First-principles data

Q: What does DFT (r2SCAN) give for Al<sub>8</sub>Fe<sub>4</sub>Zr (I4/mmm, no. 139)?
A: The B<sub>0</sub> is 129 GPa.

Task: estimate the r2SCAN+rVV10 result for the (31-3) surface of Ga3BN4 (Cm).
Answer: surface energy γ 1.63 J m-2